First-principles data

Neutral V_In (next to 2 Al and 10 In) in ordered In0.875Al0.125 (space group Fm-3m, #225) (32 atoms/cell) was studied in r2SCAN (remark: doubtful), where its average DOS within approximately ±0.4 eV of the Fermi level equals 0.526 states/eV per atom.
ordered Ba0.5Sr0.5CdHg (space group Imm2, #44) was studied in AM05, where its average DOS within approximately ±0.4 eV of the Fermi level equals 0.684 states/eV per atom.
Within TASK, Zn_As (next to 6 Zr) in ordered Hf0.5Zr0.5Sb0.5As0.5 (space group P-3m1, #164) (1 in every 8 substituted) is found to have an average DOS within approximately ±0.4 eV of the Fermi level of 0.362 states/eV per atom.
gold indium antimonide (AuInSb) (space group F-43m, #216) was studied in HSE06, where its average DOS within approximately ±0.4 eV of the Fermi level equals 0.456 states/eV per atom.
La3Ir7Pd2 intermetallic (space group C2/m, #12) was studied in r²SCAN+D3(BJ)+SOC, where its average DOS within approximately ±0.4 eV of the Fermi level equals 0.775 states/eV per atom.
Ag_Co in cubic Laves phase NbCo2 (1 in every 16 substituted) was studied in LDA, where its average DOS within approximately ±0.4 eV of the Fermi level equals 1.517 states/eV per atom.
Within r²SCAN+SOC, BaZn2Ga5 intermetallic (space group Immm, #71) is found to have an average DOS within approximately ±0.4 eV of the Fermi level of 0.252 states/eV per atom.
A neutral Y vacancy (7-fold site) in Y2MnS4 (space group Cmc21) (28-atom cell) was studied in PBEsol (remark: not the ground state; doubtful: the moment doesn't fit the electron count, so bands are partly filled on this k-mesh), where its average DOS within approximately ±0.4 eV of the Fermi level equals 0.301 states/eV per atom, its spin polarization near EF equals 57.16 %, its total spin moment per cell equals 16.66 μ_B and its largest on-site spin moment equals 4.122 μ_B.
A neutral Ag vacancy (next to 11 Ag and 1 P) in Ag8P (space group I4/mmm) (27-atom cell) was studied in MS1, where its average DOS within approximately ±0.4 eV of the Fermi level equals 0.297 states/eV per atom.
Within r2SCAN, Pt substituting for Ir in Zr2V3Ir (space group R-3m) (12.5% Pt) (remark: doubtful: the average over energy may be far from the value at the Fermi level itself, and can even change the other way) is found to have an average DOS within approximately ±0.4 eV of the Fermi level of 0.773 states/eV per atom.
Within LDA, neutral Mn_V in yttrium manganese vanadium silicide (YMnVSi2) (space group I-4m2, #119) (25 atoms/cell) (remark: doubtful) is found to have an average DOS within approximately ±0.4 eV of the Fermi level of 0.676 states/eV per atom, a spin polarization near EF of -7.47 %, a total spin moment per cell of 9.333 μ_B and a largest on-site spin moment of 2.826 μ_B.
magnesium iridium aluminum boride (Mg2Ir5AlB2) (space group P4/mbm, #127) was studied in LDA, where its average DOS within approximately ±0.4 eV of the Fermi level equals 0.308 states/eV per atom.